* (0001)-oriented α-quartz (SiO₂) with surface fluorine at an areal density of 9.7 atoms/nm², etch step (*O)2SiF2 + H(g) → (*O)SiHF2 + *O• (H• breaking the Si-O back bond, from the Si side), cell area 1.44 nm²: HSE06-D3(BJ)//r²SCAN+rVV10 with a CCSD(T) cluster correction (remark: not checked against measurements) adsorption energy ΔE_ads of the unreacted species (more negative = more strongly bound) -0.01 eV, E_rxn (product minus isolated reactants) 2.06 eV
* pristine C54 TiSi₂(001), Cl atom (bonded to Ti of the surface) of reacted SiH3Cl (split into SiH3 (on Si and Ti) and Cl (on Ti)), adsorption density 0.64 nm⁻²: r²SCAN+rVV10 (remark: the thin slab distorts; the surface is metastable, as it has a lower form; other products may be lower) bond length between adsorbate Cl and surface Ti 2.27 Å, height along the surface normal, measured from the adsorbate-free slab's topmost heavy atom 2.4 Å
* amorphous Ga₂O₃, O atom (neighbours Ga at 1.83 Å (which has 4 O), Ga at 1.88 Å (4 O), Ga at 1.90 Å (4 O); 3.37 Å from the defect) at an O vacancy holding one H (charge -1; as H on metal; the missing O was bonded to 3 Ga; nearest metals Ga at 1.9 Å, Ga at 2.0 Å, Ga at 2.2 Å, Ga at 3.0 Å and Ga at 3.2 Å): HSE06 on r²SCAN geometries (remark: such values missed their lab check; a learned potential made the glass; metals trap two of the electrons) electric quadrupole coupling constant C_Q of the O-17 nucleus 6.13 MHz, asymmetry η_Q of the quadrupole coupling tensor 0.41
* 4H-carborundum in #186, phosphorus replacing carbon complexed with scandium replacing silicon, 4H polytype, charge +1, spin 1/2, on the quasi-cubic site of C and the quasi-cubic site of Si, about Cs symmetry, nucleus: C with 4 Si at 1.87 to 1.90 Å, 2.77 Å from the atom with the most spin, mean of 2 alike: r²SCAN on HSE06 geometries (remark: in a test radical the isotropic part was over 25% off the all-electron value) ¹³C isotropic hyperfine parameter a_iso 20.8 MHz, b(¹³C) (where A∥ = a + 2b) 7.74 MHz
* ZrSiO4 in I41/amd, La on Zr's site next to La on Zr's site, charge -1, spin 1/2, about Cs symmetry, nucleus: La with 8 O at 2.29 to 2.53 Å, part of the defect, 2.41 Å from the atom with the most spin: HSE06 Voronoi spin population of the atom 0.012 electrons, s-orbital spin population in the atom's PAW sphere 0.002 electrons, p-orbital spin population in the atom's PAW sphere 0.020 electrons, atomic d spin population ρ_d (PAW sphere) -0.009 electrons, N_f↑ − N_f↓ in the atom's PAW sphere 0.001 electrons
* reaction ScCl3* + SiH3* → ScCl2* + SiH3Cl* on Sc/Si-terminated ScSi(010) (axes c < a < b): harmonic transition-state theory on RPBE//rev-vdW-DF2 (remark: no saddle was found on the path) log10 of the forward rate coefficient in s⁻¹ per surface site at 200 °C, for unit coverages of the reactants -12.5, log10 of the forward rate coefficient in s⁻¹ per surface site at 300 °C, for unit coverages of the reactants -8.1, log10 of the forward rate coefficient in s⁻¹ per surface site at 400 °C, for unit coverages of the reactants -4.9, base-10 logarithm of the per-site reverse rate constant in s⁻¹ at 300 °C and unit coverages 9.9
* bare monoclinic HfO2(-111), one impact of a neutral 25 eV C atom, incident along the normal, aimed at a point 0.1 Å from the highest Hf atom, on a line that passes 1.69 Å from O at the top and 0.10 Å from Hf 0.9 Å below the top, slab at 0 K: RPBE molecular dynamics (remark: not checked against measurements; one trajectory, not a mean) largest depth attained by C along the inward normal from the uppermost host atom (negative above it) -0.24 Å, max. target-atom recoil energy 5.60 eV
* F-covered Ir(111) (8.8 F atoms per nm² on the terrace), etch step *IrF5 + *F → IrF6(g) (the Ir is an adatom, and takes F from the terrace), 1.02 nm² supercell: r²SCAN+rVV10 (remark: a structure isn't fully relaxed; its electronic state is in doubt) zero-point correction to the activation barrier 0.00 eV
* P21/c monoclinic phase of HfO₂ with Y dopants on 12.5% of cation sites and Mo co-dopants on 6.25%, zero stress, one Hf₂₆Y₄Mo₂O₆₄ special quasirandom structure (SQS): r²SCAN+rVV10 effective coordination number of Y 6.7, mean interatomic distance from Y to its bonded neighbors 2.250 Å, effective coordination number of Hf 6.6, mean interatomic distance from Hf to its bonded neighbors 2.126 Å, effective coordination number of Mo 5.9, mean interatomic distance from Mo to its bonded neighbors 1.956 Å
* a 3-atom Fe cluster on monolayer MoTe2, lowest form found, unreacted with the surface: PBEsol (remark: the same calculation in r2SCAN+rVV10 missed its lab check; an atom lies within the surface; includes the cost of raising sunken adatoms to the surface; rests on an intact structure that is metastable against reacting with the surface) −E_form per atom of the adsorbed cluster, relative to isolated adatoms (positive = stable) -0.79 eV, energy to remove one atom from the cluster as an isolated adatom -0.22 eV
* the reaction SiBrCl* → SiCl* + Br* on Si-terminated ZrSi2(021) (axes c < a < b): harmonic transition-state theory on RPBE//rev-vdW-DF2 log₁₀ of the forward rate constant k_f (s⁻¹) at 200 °C 8.3, log₁₀ of the forward rate constant k_f (s⁻¹) at 300 °C 9.0, log₁₀ of the forward rate constant k_f (s⁻¹) at 400 °C 9.5, base-10 logarithm of the per-site reverse rate constant in s⁻¹ at 300 °C and unit coverages 1.5
* pseudomorphic Al0.25Ga0.75N on GaN(0001), N atom (bonded to 1 Al at 1.89 Å and 3 Ga at 1.93 to 1.98 Å; 3.2 Å from the defect's centre; 1.0 Å into the Al0.25Ga0.75N from the interface at the Ga face (0001) of GaN) at an N vacancy (charge -1; 1.0 Å into the Al0.25Ga0.75N from the interface at the Ga face (0001) of GaN) in a stack: HSE06 ΔSCF (remark: atoms' shifts narrowly missed their lab check; one small model of the interface; the alloy is an ordered stand-in) defect-induced shift in the N 1s binding energy of the same atom -0.66 eV
* amorphous In-Ga-Zn oxide (In:Ga:Zn = 3:2:1), O atom (bonded to 2 Ga and 1 Zn; to 1 In, 2 Ga and 1 Zn without the defect; 1.68 Å from the defect) at interstitial H (charge +1; as a hydroxyl; nearest metals Ga at 2.4 Å, Ga at 2.6 Å, Ga at 2.6 Å, In at 2.6 Å and In at 2.9 Å): LAK on r²SCAN geometries (remark: such values missed their lab check; a learned potential made the glass; the sign means little, as η is near 1) electric quadrupole coupling constant C_Q of the O-17 nucleus -3.28 MHz
* amorphous Ga-Zn oxide (Ga:Zn = 5:1), O atom (bonded to 2 Ga and 1 Zn; 3.88 Å from the defect) at an O vacancy with one H 3.9 Å away (charge -1; as H on metal; the missing O was bonded to 2 Ga and 2 Zn; the metals nearest to the vacant site are Ga at 1.4 Å, Ga at 1.7 Å, Ga at 2.1 Å, Ga at 3.0 Å and Ga at 3.6 Å): r2SCAN (remark: such values missed their lab check; a learned potential made the glass; metals trap two of the electrons; the sign means little, as η is near 1) electric quadrupole coupling constant C_Q of the O-17 nucleus -4.08 MHz, asymmetry η_Q of the quadrupole coupling tensor 0.97
* zinc substituting for hafnium near the interface of amorphous HfO₂ on amorphous In₃GaZn₂O₈, a-HfO₂ side, 2.5 Å from interface 2, site with 7 O nearest neighbors: HSE06 (remark: one site in one model; a metastable level; this method missed its lab check) thermodynamic charge-state transition energy (-1/-2) measured from the valence band top of amorphous In₃GaZn₂O₈ 1.03 eV, (-1/-2) charge transition level below the CBM of amorphous In₃GaZn₂O₈ 1.24 eV, thermodynamic charge-state transition energy (-1/-2) measured from the valence band top of amorphous HfO₂ 0.96 eV, (-1/-2) charge transition level below the CBM of amorphous HfO₂ 4.59 eV
* reaction Al(CH3CH(CH2)CH3)2Cl* → Al(CH3CH(CH2)CH3)Cl* + CH3CH(CH2)CH3* on Al/Cu-terminated η2-CuAl(001) (axes b < c < a): r²SCAN+rVV10//rev-vdW-DF2 (remark: the same calculation in rev-vdW-DF2 missed its lab check; no saddle was found on the path) barrier along the proposed path, relative to the adsorbed reactant 0.16 eV, E_max(proposed path) − E(gas-phase reactant) -1.91 eV
* gallium(III) antimonide in #216, uniaxial tension along [111] superimposed on a constant hydrostatic tensile stress of 2 GPa, other stress components relaxed, stress and strain relative to the hydrostatic state: r2SCAN lateral strain ε_lat parallel to [1-10] at 1% axial extension -0.1 %, lateral strain ε_lat parallel to [1-10] at 2.5% axial extension -0.3 %, lateral strain ε_lat parallel to [1-10] at 5% axial extension -0.6 %, lateral strain ε_lat parallel to [1-10] at 7.5% axial extension -0.7 %, lateral strain ε_lat parallel to [1-10] at 10% axial extension -0.9 %, lateral strain ε_lat parallel to [1-10] at 12.5% axial extension -0.9 %
* reactant complex of the gas-phase reaction CoCp(CO)2 + Si(OCH3)(OSiH3)3 → Co(CH3O)(CO)2 + Si(OSiH3)3(cyclo[CHCHCHCHCH]), singlet; second reactant: a molecular model of a methoxy group; surface modeled: silica: ωB97M-V//ωB97X-D3(BJ) (remark: not checked against measurements) enthalpy at 298 K with respect to the infinitely separated reactants -27.0 kJ mol⁻¹
* diffusion of the pair of substitutional Mg and a vacancy on Si sites along the Σ11 (113)[1-10] symmetric tilt grain boundary in fluorite NiSi2: RPBE (remark: not checked against measurements) E_m along [1-10] 1.97 eV, E_m along [33-2] 2.58 eV, minimum migration barrier over directions, relative to the bulk value 0.78 eV, migration barrier in the easiest direction minus the bulk's, plus the segregation energy -0.58 eV
* columbium in #229, vacancy-assisted lanthanum migration, Nb-site substitutional–vacancy pair, vacancy also on the Nb site: PBEsol on r²SCAN geometries (remark: the same calculation in r2SCAN missed its lab check on differences between solutes) intrinsic diffusion activation energy (equilibrium vacancies) 3.04 eV, activation energy for diffusion with a frozen-in vacancy concentration 0.18 eV
* gaseous CrO2Et2, name: diethyldioxochromium: binary-encounter-Bethe (BEB) theory on G0W0 levels//ωB97X-D3(BJ) (remark: not checked against measurements) total electron-impact ionization cross section at the peak 18.6 Å², energy of the electron-impact ionisation cross-section maximum 82 eV
* amorphous In-Zn-O with In:Zn = 1:3, Zn atom (bonded to 5 O; 3.00 Å from the defect) at an O vacancy holding one H (charge +1; as H on metal; the missing O was bonded to 1 In and 3 Zn; nearest metals In at 1.8 Å, Zn at 2.1 Å, Zn at 2.2 Å, Zn at 2.2 Å and In at 3.3 Å): HSE06 on r²SCAN geometries (remark: such values missed their lab check; a learned potential made the glass) zinc-67 quadrupolar coupling C_Q -15.3 MHz
* amorphous In-Zn oxide (In:Zn = 2:1), O atom (neighbours In at 2.10 Å (which has 5 O), In at 2.11 Å (3 O), In at 2.29 Å (6 O); 2.41 Å from the defect) at an O vacancy (charge 0; the missing O was bonded to 4 In; nearest metals In at 1.7 Å, In at 2.4 Å, In at 2.5 Å, In at 2.8 Å and Zn at 3.7 Å): r²SCAN with a full core hole (remark: such values missed their lab check; a learned potential made the glass; includes a lasting rearrangement of the glass) ΔE_onset (O K-edge XAS, relative to the same atom without the defect) -1.13 eV, ΔE_centroid (O K-edge XAS, relative to the same atom without the defect) -0.05 eV
* gallium mononitride, aluminum replacing gallium complexed with lithium replacing gallium, charge -1, spin 1/2, about C1 symmetry, nucleus: Ga with 4 N at 1.93 to 1.97 Å, 1.94 Å from the atom with the most spin: r²SCAN on HSE06 geometries ⁶⁹Ga quadrupolar coupling constant C_Q 15.0 MHz, Voronoi spin population of the atom -0.007 electrons
* decomposition of surface-bound Rh(CH₂CHCH₂)₃ to surface-bound Rh(CH₂CHCH₂)₂(CH₂CHCH) and hydrogen adatom on Rh(100): harmonic transition-state theory on RPBE//rev-vdW-DF2 (remark: it probably has a faster way to split) log10 of the fraction of gas-phase collisions with the surface that lead to reaction at 300 °C 0.0
* (110)-oriented NiF₂ surface, reaction Ni* + 2 F* + HBr(g) → Ni vacancy + NiFBr(g) + HF(g) at a top Ni atom (originally bonded to 5 F), 1.20 nm² supercell: RPBE//r²SCAN+rVV10 (remark: r2SCAN+rVV10 missed its lab check on which materials etch) overall reaction energy per atom removed 2.00 eV
* anatase TiO2 (I41/amd) with Cl on 3.12% of the O sites (1.8×10²¹ cm⁻³), periodic array of neutral dopants, at the undoped r2SCAN lattice, site symmetry m, no spin-orbit coupling: r2SCAN (remark: the same calculation in HSE06 missed its lab check) optical effective mass of the undoped host in the rigid-band approximation at the same electron concentration 1.11 m₀, ħω_p (unscreened, undoped host in the RBA, equal electron density) 1.51 eV
* the reactant complex of the gas-phase abstraction Rh(MeCp)(chd) + Cl → Rh(cyclo[C(CH2)CHCHCHCH])(chd) + HCl, doublet; chd: 1,3-cyclohexadiene: r²SCAN-D4//ωB97X-D3(BJ) (remark: not checked against measurements) enthalpy at 298 K with respect to the infinitely separated reactants -200.2 kJ mol⁻¹
* C diffusion along the coincidence interface of Ru(0001) with N-terminated TiN(111), coincidence-site match of 16:13 surface cells, θ = 13.9°, TiN strain 0.3%, 0.3%: r2SCAN (remark: this method missed its lab check; an idealized interface) Q ∥ [2-1-10] (incl. any defect formation) 1.28 eV, Q ∥ [01-10] (incl. any defect formation) 1.28 eV, change in diffusion activation energy from bulk to boundary (direction of lowest activation energy) -0.17 eV, activation enthalpy of s·δ·D_gb relative to volume diffusion, lowest-energy direction -0.50 eV
* MgZn3Se4 in P-43m, Ge on Mg's site, an ordered alloy: DD-RSH-CAM (remark: a charge may not be stable) E_ZPL (hole capture, initial charge +1) 1.78 eV, Franck-Condon shift d_FC for capture of a hole by a center of charge +1 0.69 eV, average vibrational quantum for hole capture by a center of charge +1 22 meV, lower bound on the Huang–Rhys factor S for hole capture in charge state +1 31.2, classical nonradiative hole-trapping barrier (defect charge +1 before capture) 0.43 eV, peak emission energy E_em for hole capture at charge +1 (if radiative) 1.09 eV
* gaseous ZrCl, name: zirconium monochloride: binary-encounter-Bethe (BEB) theory on G0W0 levels//ωB97X-D3(BJ) (remark: not checked against measurements; a ground state's spin is unsure) total electron-impact ionization cross section at the peak 10.7 Å², energy of the electron-impact ionisation cross-section maximum 55 eV
* indium monoantimonide, potassium replacing indium: DD-RSH-CAM nearest-neighbour K–Sb distance, charge state 0 3.18 Å, distance of the K atom from the lattice site, charge 0 1.62 Å